{"formula": "BiSbSnTe4", "case": "neutral missing Te atom (next to 3 Sb and 3 Sn) in a sheet, 28 atoms per supercell", "xc": "HSE06@PBE", "remark": "doubtful", "ionization potential [eV]": 4.3}